tetragonal CoPd5As in No. 123, neutral point defect V_Pd (12-fold site), 28-atom cell; PBEsol+DMFT; maximum dynamically screened moment of a d shell in the paramagnetic state 1.944 μB; largest instantaneous d-shell magnetic moment 2.018 μB
tetragonal NbW4 in No. 87; PBEsol+DMFT; maximum dynamically screened moment of a d shell in the paramagnetic state 0.012 μB; largest instantaneous d-shell magnetic moment 1.699 μB; quasiparticle mass renormalisation 1.015
orthorhombic H2MnOCl2(100) surface in No. 62, 4.4 Å film; PBEsol+DMFT; maximum dynamically screened moment of a d shell in the paramagnetic state 4.882 μB; largest instantaneous d-shell magnetic moment 4.894 μB
Heusler TaCo2Al, point defect Ge_Co, 1 in 16; PBEsol+DMFT; maximum dynamically screened moment of a d shell in the paramagnetic state 0.538 μB; largest instantaneous d-shell magnetic moment 1.460 μB
cubic WCr4Al in No. 216, neutral point defect W_Cr, 24-atom cell; PBEsol+DMFT; maximum dynamically screened moment of a d shell in the paramagnetic state 0.140 μB; largest instantaneous d-shell magnetic moment 1.914 μB
CoPtNi2 in I-4m2, neutral Co vacancy, 32-atom cell; PBEsol+DMFT; maximum dynamically screened moment of a d shell in the paramagnetic state 1.522 μB; largest instantaneous d-shell magnetic moment 1.858 μB
IrNiO4, (010)-cut slab, about 12 Å thick ({110} on the underlying tetragonal axes), with C for the outermost O; PBEsol+DMFT; maximum dynamically screened moment of a d shell in the paramagnetic state 1.124 μB; largest instantaneous d-shell magnetic moment 1.542 μB; quasiparticle mass renormalisation 2.450
monoclinic MnAu7 in No. 12, point defect Ni_Mn, 1 in 4; PBEsol+DMFT; maximum dynamically screened moment of a d shell in the paramagnetic state 3.923 μB; largest instantaneous d-shell magnetic moment 4.004 μB
monoclinic Pt2Co3Ni2Al7 in No. 10; PBEsol+DMFT; maximum dynamically screened moment of a d shell in the paramagnetic state 0.405 μB; largest instantaneous d-shell magnetic moment 1.357 μB; quasiparticle mass renormalisation 1.561
tetragonal Co3PtNi2(001) surface in No. 141, 5.3 Å film; PBEsol+DMFT; maximum dynamically screened moment of a d shell in the paramagnetic state 1.797 μB; largest instantaneous d-shell magnetic moment 1.937 μB
tetragonal InCrFBr2 in No. 123, neutral point defect V_Cr, 30-atom cell; PBEsol+DMFT; maximum dynamically screened moment of a d shell in the paramagnetic state 3.823 μB; largest instantaneous d-shell magnetic moment 3.879 μB
WMoIrAg, (001)-cut slab, about 10 Å thick (on the ordered crystal's own axes); PBEsol+DMFT; maximum dynamically screened moment of a d shell in the paramagnetic state 0.553 μB; largest instantaneous d-shell magnetic moment 1.951 μB; quasiparticle mass renormalisation 1.275